| Formula | Symmetry | System | Theory | Remark | Result |
|---|---|---|---|---|---|
| amorphous MgSiO3 | - | one Kr atom, at one cell's lowest site, centred 2.61 Å from the nearest atom of the undisturbed glass, closest contact Kr to Mg 2.64 Å, at rest | r2SCAN+rVV10 | a learned potential made the glass; bonds of the glass change | Bader atomic charge Q(Kr) 0.00 e; maximum displacement d_max of any glass atom 0.69 Å; glass deformation energy E_def 0.24 eV |
| HZO (HfZrO4) | Pc, monoclinic | nitrogen-for-oxygen substitution next to a nitrogen-for-oxygen substitution, polar orthorhombic phase, Hf and Zr in alternate (001) planes, charge -1, spin 1/2, on the O site with 2 Hf and 1 Zr at a mean 2.11 Å and the O site with 2 Hf and 2 Zr at a mean 2.19 Å, about C1 symmetry, nucleus: N with 2 Zr at 2.09 to 2.20 Å and 2 Hf at 2.11 to 2.18 Å, part of the defect, 2.84 Å from the atom with the most spin | DFT-HSE06 | this charge is never the stable one | nitrogen-14 hyperfine interaction tensor eigenvalue closest to zero 2.84 MHz; nitrogen-14 hyperfine interaction tensor eigenvalue with the middle absolute value 2.87 MHz; largest-magnitude principal value of the ¹⁴N hyperfine tensor 13.1 MHz; core-polarization contribution to the ¹⁴N isotropic hyperfine coupling constant -3.32 MHz |
| Si–Sb bond cleavage in SiH2(OH)–SbH2 (cluster model of Sb-doped Si) by aqueous NH2O⁻ | - | 3 further explicit waters, etchant at 1 mol/L, associative path | LC-ωPBE-D3(BJ)/SMD//B3LYP-D4 | this method missed its lab check | largest free energy barrier at 25 °C measured from the reactants or any preceding minimum 37.4 kJ mol⁻¹; log10 of the pseudo-first-order Eyring rate constant per bond in s⁻¹ at 25 °C and 1 mol/L etchant 6.2 |
| perovskite cell of 8 CaTiO3 units with 6 of its titanium atoms replaced by hafnium | - | one quasi-random cell, stress-free, space group P1, pseudocubic axes a ≤ b ≤ c | DFT (LDA) | the same calculation in r2SCAN+rVV10 missed its lab check; the cell is polar, so this may be a frozen ferroelectric's response | Δε_soft/ε_ion along b 0.18 |
| In-Zn-O in the amorphous phase (In:Zn at. ratio 1:1) | - | In atom (with a share of the trapped electrons; neighbours O at 2.14, 2.18, 2.25 and 2.38 Å; nearest metal In at 3.00 Å; 1.71 Å from the defect) at an O vacancy with one H 2.2 Å away (charge -1; as H on metal; the missing O was bonded to 2 In and 1 Zn; the metals nearest to the vacant site are Zn at 1.7 Å, In at 1.7 Å, In at 1.9 Å, Zn at 3.1 Å and Zn at 3.5 Å) | LAK on r2SCAN geometries | such values missed their lab check, which had only other elements; a learned potential made the glass; it may ionize in a larger cell; metals trap two of the electrons, and in HSE06 such forms are almost never as stable as charge +1 | indium-115 quadrupolar coupling C_Q -245 MHz; asymmetry parameter of the nuclear quadrupole interaction 0.41 |
| (100)-oriented anatase TiO2/SnO2 superlattice | - | 3 and 1 cation planes in turn, stress-free, space group Pmma, the ideal anatase cell's axes, single domain at 0 K and fixed strain | DFT (LDA) | the same calculation in r2SCAN+rVV10 missed its lab check | k value normal to the layers between fields of ±1 MV/cm 48.1; out-of-plane ΔP at E = 1 MV/cm 4.17 μC cm⁻²; dielectric energy density under a field of 1 MV/cm applied normal to the layers 2.06 J/cm³ |
| baddeleyite-type hafnium oxide | - | niobium-for-hafnium substitution next to an yttrium-for-hafnium substitution, charge +1, spin 1/2, about C1 symmetry, nucleus: Nb with 7 O at 1.88 to 2.24 Å, part of the defect, 3.71 Å from the atom with the most spin | DFT-HSE06 | transition-metal guests' couplings missed their lab check | ⁹³Nb principal hyperfine coupling constant of smallest magnitude -0.87 MHz; intermediate-magnitude ⁹³Nb A-tensor eigenvalue -1.81 MHz; ⁹³Nb HFC principal value (largest in magnitude) -2.10 MHz; core spin-polarization correction to the Fermi-contact hyperfine parameter a_iso of ⁹³Nb 0.07 MHz |
| uncovered MgO(100) surface | - | reaction AlMe3 → AlMe2* + Me* (dissociative adsorption), 1.41 nm² cell | HSE06-D3(BJ)//r2SCAN+rVV10 | r2SCAN+rVV10 missed its lab check on barriers | Ea from the adsorbed state 2.13 eV; TS energy vs. separated reactants -0.18 eV; reverse barrier height Eb,rev 0.06 eV |
| isolated Al adatom on Ru(0001) under 3% biaxial tensile strain | - | - | RPBE | the same calculation in r2SCAN+rVV10 missed its lab check on metal adatoms | ΔE_ads from the free atom (negative = exothermic) -3.951 eV |
| monoclinic zirconia | P21/c, monoclinic | germanium-for-zirconium substitution next to a titanium-for-zirconium substitution, charge -2 | DFT-r2SCAN | - | O Bader charge (one atom, 0.6 Å from the defect center) -1.20 e; avg. Bader charge (2 O sites, 2.3 Å from defect center) -1.33 e; O Bader charge (one atom, 2.5 Å from the defect center) -1.31 e; O Bader charge (one atom, 2.8 Å from the defect center) -1.25 e; O QTAIM charge (single atom, 2.9 Å from the defect centre, lower-valued of 2 site types there) -1.34 e; O QTAIM charge (single atom, 2.9 Å from the defect centre, higher-valued of 2 site types there) -1.26 e |
| cubic Ir-Al compound IrAl | Pm-3m, cubic | iron diffusing by the vacancy mechanism, on Ir's site, paired with a vacancy of Ir | RPBE on r2SCAN geometries | - | Fe magnetic moment at the saddle point 0.57 μB |
| zircon (ZrSiO4) | - | fluorine-for-oxygen substitution next to an oxygen-site vacancy, charge -2, spin 1/2, about Cs symmetry, nucleus: Zr with 7 O at 2.23 to 2.79 Å and 1 Si at 2.52 Å, with the most spin | r2SCAN on HSE06 geometries | not checked against measurements | quadrupole interaction constant eQV_zz/h for zirconium-91 13.7 MHz |
| substitutional N on an O site with added H near the amorphous Al2O3/amorphous InGaZnO4 interface | - | 2.7 Å into the amorphous Al2O3 from interface 1 | DFT-HSE06 | one site in one model; includes a wider rearrangement of the stack; an unsure charge correction; the passivant doesn't stay bonded at the defect; its depth differs with its charge; not checked against measurements | reaction energy of passivation with H2 as the atomic reservoir, EF at midgap of amorphous InGaZnO4 (negative if exothermic) -1.64 eV |
| H-covered 4H-SiC(0001) with one adatom bound to each topmost Si | - | etch step (*C)3Si(OH) + H2O(g) → (*C)2Si(OH)2 + *CH (H2O breaking the Si-C back bond), 0.98 nm² cell | transition-state theory on HSE06-D3(BJ)//r2SCAN+rVV10 | r2SCAN+rVV10 missed its lab check on barriers; on the hexagonally stacked one of this polytype's two terraces | log₁₀[r(1 Torr, 25 °C)/s⁻¹] for reaction from the gas phase (r per free site) -44.4; log₁₀[r(1 Torr, 250 °C)/s⁻¹] for reaction from the gas phase (r per free site) -24.7; log₁₀[r(1 Torr, 600 °C)/s⁻¹] for reaction from the gas phase (r per free site) -14.2; log10 k (k in s⁻¹, reaction from the adsorbed state, 25 °C) -40.6; log10 k (k in s⁻¹, reaction from the adsorbed state, 250 °C) -18.8; log10 k (k in s⁻¹, reaction from the adsorbed state, 600 °C) -7.3 |
| tetragonal hafnium silicate (HfSiO4) | I41/amd, tetragonal | cobalt-for-hafnium substitution, net spin 5 μB at charge 0 and 4 μB at charge -1 | DFT-HSE06 | such barriers missed their lab check, and real ones can be far lower | classical barrier for hole capture at charge state -1 (configuration-coordinate diagram) 0.00 eV; Marcus barrier for hole capture in charge state -1 0.01 eV |
| B diffusion along the coincidence interface of Rh(111) with two sheets of graphene | - | matched at 13:16 surface cells, rotated by 13.9°, graphene strained by -1.6% and -1.6% | rev-vdW-DF2 | the same calculation in r2SCAN missed its lab check; an idealized interface | substitutional B energy relative to the most stable B site there 0.94 eV; energy of interstitial B above the most favourable B configuration there 0.00 eV |
| Si(110), with one H on each top Si atom | - | etch step Br2(g) → Br (held as an anion, near the surface but with no covalent bond to it) + Br (on a further Si and its neighbour Si), with the surface's Si-Si parted (the first reaction of Br2 near the Si-Si chain bond of (*Si)(*SiH)2SiBr), 1.25 nm² cell | HSE06-D3(BJ)//r2SCAN+rVV10 | r2SCAN+rVV10 missed its lab check on barriers; a lower path may exist; another bond may react more easily | Ea (from the adsorbed state) 0.90 eV; ETS (relative to separated reactants) 0.53 eV; back-reaction barrier 0.37 eV; overall forward barrier (maximum energy rise between any two states in reaction order) 0.90 eV |
| In-Ga-O in the amorphous phase (In:Ga at. ratio 1:5) | - | In atom (neighbours O at 2.07, 2.15, 2.17 and 2.28 Å; H at 1.80 Å; nearest metal Ga at 2.95 Å; 1.8 Å from the defect) at an O vacancy holding one H (charge 0; as H on metal; the missing O was bonded to 1 In and 2 Ga; nearest metals Ga at 1.7 Å, In at 1.9 Å, Ga at 2.3 Å, Ga at 3.3 Å and In at 3.4 Å) | HSE06 on r2SCAN geometries | a learned potential made the glass; this form is never the stable one in HSE06 | atomic s spin population ρs in the PAW sphere -0.011 electrons; np↑ − np↓ within the atomic PAW sphere 0.029 electrons; d spin density integrated over the atom's PAW sphere 0.019 electrons |
| InGaZnO4 | P2/m | W on In's site next to interstitial O, with its cations ordered, on the In site with 6 O neighbours at a mean 2.19 Å, net spin 1 μB at charge +2 and 0 μB at charge +1, in a metastable form at charge +2 | HSE06 + one-dimensional multiphonon theory | one charge is never the lowest (negative U); other routes probably dominate; such values missed their lab check badly, and real capture can be far faster | direct multiphonon hole capture cross-section at 150 K, charge state +1 2.5e-24 cm²; direct multiphonon hole capture cross-section at 450 K, charge state +1 1.1e-20 cm²; hole capture coefficient Cp at room temperature by direct multiphonon capture, initial charge state +1 7.5e-15 cm³/s; activation energy of the hole capture cross section near 300 K for charge state +1 0.18 eV |
| In-Ga-Zn oxide (amorphous, 1:2:1 metal atomic ratio) | - | O atom (bonded to 1 In, 1 Ga and 1 Zn; 3.16 Å from the defect) at interstitial H (charge +1; as a hydroxyl; nearest metals Zn at 2.2 Å, Zn at 2.6 Å, Ga at 2.7 Å, Ga at 2.8 Å and In at 2.9 Å) | LAK on r2SCAN geometries | such values missed their lab check; a learned potential made the glass | ¹⁷O C_Q 4.17 MHz |
| short-circuited Pd(111)/ZrO2(111)/Pd(111) capacitor with the film in the ferroelectric Pca2_1 phase | - | 6 cation planes thick, fcc Pd strained to fit the film, abrupt single-domain model, polarization counted from cubic fluorite | TASK on r2SCAN+rVV10 geometries | the same calculation in HSE06 missed its lab check | Φn (P pointing away from the interface) 2.54 eV; Schottky barrier for electrons ΦBn (P toward the contact) 2.37 eV; hole barrier Φh at the interface with negative bound polarization charge 2.56 eV; p-type Schottky barrier with polarisation pointing towards the interface 2.72 eV |
| organosilicate glass (SiCOH) with CH3/Si = 1 (Si22C22O33H66 model) | - | reaction Si-O + H2S → Si-SH + H-O of one molecule with one Si-O bond, at one 1.64 Å bond picked for a low transition state, with the attacked Si bonded to 3 O and 1 C, and the leaving O to 2 Si at an angle of 127° to the bond, at the transition state | r2SCAN+rVV10 | the glass is a bond-switching model | q_Bader(attacked Si) 2.99 e; Bader charge of the leaving oxygen -1.51 e; Bader charge of the molecule-derived S -0.60 e; Bader charge of the transferred hydrogen 0.64 e |
| MoCl4 adsorbed on Mo(110) precovered with 10.7 CO per nm² | - | 1.12 nm² cell | optB88-vdW//rev-vdW-DF2 | the same calculation in rev-vdW-DF2 missed its lab check on clean surfaces; it may split as it lands; a ligand has nearly left the adsorbed molecule; an adsorbed state may be short-lived; it binds differently on the clean surface | adsorption energy penalty vs. the clean surface (positive = weaker binding) 4.46 eV |
| tetragonal niobium phosphide (NbP) | I41md, tetragonal | free-standing (112) slab, 0.66 nm thick,, 6 atomic layers, unlike faces with the top one Nb-terminated, with 3.4 O atoms/nm² adsorbed in an ordered layer on the top face | DFT-r2SCAN | - | electronic density of states D(EF) per atom of the conducting material 0.537 states/(eV atom) |
| unmodified TiN (100) surface | - | ordered monolayer of the phosphonic acid C18H39O3P (R-PO(OH)2 → RPO3H* + ½ H2, R = octadecyl), 3.74 molecules per nm², 1 per cell | BEEF-vdW on rev-vdW-DF2 geometries | this kind of calculation missed its lab check; such changes were mostly too negative | work function shift ΔΦ on coating 0.50 eV |
| CHNH adsorbed on Al/Ru-terminated RuAl(110) | - | - | r2SCAN+rVV10//rev-vdW-DF2 | the same calculation in rev-vdW-DF2 missed its lab check; the slab's lower magnetic state isn't used | formation energy relative to CH4(g), NH3(g) and H2(g) 0.67 eV |
| rutile TiO2 | P42/mnm | Cu on Ti's site, net spin 5 μB at charge +2 and 4 μB at charge +1, in a metastable form at charge +1 | HSE06 + one-dimensional multiphonon theory | the same atoms are lower as another defect; depends on the cell's size; the host also self-traps holes; from an extrapolated curve; such values missed their lab check badly, and real capture can be far faster | direct multiphonon hole capture cross-section at room temperature, charge state +1 3.8e-16 cm²; direct multiphonon hole capture cross-section at 150 K, charge state +1 4.7e-17 cm²; direct multiphonon hole capture cross-section at 450 K, charge state +1 9.8e-16 cm²; hole capture coefficient Cp at room temperature by direct multiphonon capture, initial charge state +1 2.7e-09 cm³/s; activation energy of the hole capture cross section near 300 K for charge state +1 0.07 eV |
| Si4O5N2 on Si(001) | - | O atom (bonded to 2 Si at 1.60 to 1.61 Å with an angle of 153°; 3.2 Å from the defect's centre; 2.8 Å into the amorphous Si4O5N2 from the interface) at a Si dangling bond (backed by three Si, a model of the Pb1 centre) with added F (charge 0; 0.4 Å into the Si from the interface) in a stack | HSE06 ΔSCF | atoms' shifts narrowly missed their lab check; one small model of the interface | O 1s CLS vs. the same atom with the defect absent -0.10 eV |
| SiMe2(NMe2)2 adsorbed on fluorinated bixbyite Y2O3(111), with 3.1 bridging F per nm² | - | coverage 0.52 per nm², intact | rev-vdW-DF2//r2SCAN+rVV10 | not checked against measurements | E_ads (negative for stable adsorption) -1.07 eV |
| TiN(001)/m-ZrO2(010)/TiN(001) stack with 5.5 excess O nm⁻² and an interstitial F | - | 2.4 Å inside the electrode from interface 1, 9.2×10¹³ per cm² | DFT-HSE06 | one site in one model; the defect moves or rebonds away from this site; another form of the defect shifts it differently; only its sign was checked against measurements | change in electron barrier height, ΔΦB,n (positive = higher EWF) 0.01 eV |
| reaction Co(iPr-amd)2* + O* → Co(iPr-amd)* + CH3CH(CH3)NC(CH3)(O)NCH(CH3)CH3* on Co(0001) | - | iPr-amd: N,N'-diisopropylacetamidinate | harmonic transition-state theory on RPBE//rev-vdW-DF2 | close to its periodic image, so may depend on the cell's size; the barrier may be too low, as DFT didn't follow the whole path; the barrier may be far too high, as the path may not begin at the reactant's lowest pose; only an estimate, as no saddle converged | log10 of the site-normalized forward rate constant in s⁻¹ at unit coverages, 200 °C -32.0; log10 of the site-normalized forward rate constant in s⁻¹ at unit coverages, 300 °C -24.8; log10 of the site-normalized forward rate constant in s⁻¹ at unit coverages, 400 °C -19.8; log10 of the backward rate constant in site⁻¹ s⁻¹ at 300 °C and unit coverages -16.4 |
| isolated Hf adatom on single-layer WS2 | - | - | r2SCAN+rVV10 | this method missed its lab check on metal adatoms; functionals disagree on its spin; one such structure, met by chance | adsorption energy from the free atom, once it has entered or rearranged the surface -4.228 eV |